* gas-phase dissociative ionization e⁻ + Y(NH2)(NMe2)2 → Y(NH2)(NMe2) + NMe2⁺ (rearranged) + 2 e⁻: ωB97M-V//ωB97X-D3(BJ) (remark: not checked against measurements) thermochemical threshold energy at 0 K 9.37 eV
* Br-terminated Si(100)-(2×1) (one Br per dimer atom), one impact of a neutral 35 eV Ar atom, θ = 0°, impact point 0.1 Å from the topmost atom, Br, trajectory 0.10 Å from Br sitting 2.1 Å above the top and 0.70 Å from top-level Si, T = 0 K, depth measured downward from the host's top atom, negative above it: r2SCAN molecular dynamics (remark: one trajectory, not a mean) kinetic energy of the projectile (at 1 fs) 35.01 eV, kinetic energy of the projectile (at 6 fs) 34.98 eV, kinetic energy of the projectile (at 11 fs) 34.33 eV, kinetic energy of the projectile (at 16.2 fs) 29.35 eV, kinetic energy of the projectile (at 23.7 fs) 1.80 eV, kinetic energy of the projectile (at 26.3 fs) 0.49 eV
* gas-phase dissociative electron attachment e⁻ + Ti(NMe2)(OH)3 → Ti(OH)3 + NMe2⁻: CCSD(T)//ωB97X-D3(BJ) (remark: not checked against measurements) thermochemical threshold energy at 0 K 2.71 eV
* monoclinic gallium sesquioxide, complex of an iron dopant on a gallium site and an aluminum dopant on a gallium site, charge +1, spin 2, on the Ga site with 6 O at a mean 2.00 Å and the Ga site with 6 O at a mean 2.00 Å, about C1 symmetry, nucleus: O with 1 Fe at 1.86 Å and 2 Ga at 1.88 to 1.89 Å, 1.86 Å from the atom with the most spin: DFT-HSE06 (remark: the ground state is unsure) principal ¹⁷O hyperfine value (smallest in size) -1.26 MHz, principal ¹⁷O hyperfine value (middle in size) -5.63 MHz, principal ¹⁷O hyperfine value (largest in size) -12.3 MHz, core-polarization part of the isotropic ¹⁷O hyperfine coupling 1.40 MHz
* antipolar orthorhombic (Pbca) ZrO2 with Ga on 6.25% of the cation sites and compensating vacancies on 1.56% of the O sites, clamped to the polar phase's (111) plane at +3% biaxial strain, in its own lowest orientation, one quasi-random Zr30Ga2O63 cell: r2SCAN+rVV10 (remark: not checked against measurements) shortest edge of the pseudocubic cell 5.098 Å, middle edge of the pseudocubic cell 5.141 Å, longest edge of the pseudocubic cell 5.294 Å
* the reactant complex of the gas-phase ligand exchange Ti(CH3)2I2 + Al(CH3)3 → Ti(CH3)3I + Al(CH3)2I, singlet: ωB97X-D3(BJ) Al-I distance (bond that the reaction forms) 2.91 Å, Al-I Mayer bond order (bond that the reaction forms) 0.27
* tetragonal P42/nmc HfO₂ with Tb substituting 18.8% of the cation sites and charge-compensating vacancies on 4.69% of the O sites, zero stress, one Hf₂₆Tb₆O₆₁ special quasirandom structure (SQS): r2SCAN+rVV10 (remark: the tetragonal cell is distorted, and is tetragonal only on average; nearer to cubic than to tetragonal) effective coordination number of Tb 7.4, mean bond length of Tb 2.347 Å, effective coordination number of Hf 6.7, mean bond length of Hf 2.135 Å, effective coordination number of O 3.5, mean bond length of O 2.159 Å
* Nb single atom on pristine 1T-phase PtS₂ monolayer, free-standing: RPBE on r2SCAN+rVV10 geometries (remark: the same calculation in r2SCAN+rVV10 missed its lab check) energy relative to the free atom (at the transition state for passing through) -3.75 eV